Simulation summary

At the G₀W₀@r2SCAN level, KMgP (potassium magnesium phosphide) [P4/nmm, #129] shows a minimum vertical band gap from one-shot GW with spin-orbit coupling of 3.08 eV and a lowest direct bandgap relative to the fundamental bandgap (one-shot GW with spin-orbit interaction) of 0.04 eV.